Calculated properties

Na<sub>2</sub>Mn<sub>2</sub>O(AsO<sub>4</sub>)<sub>2</sub> [#8] | r2SCAN+U | net magnetic moment 0.00 μB/atom
Pb<sub>2</sub>YOsO<sub>6</sub> [#12] | r2SCAN | net magnetic moment 0.00 μB/atom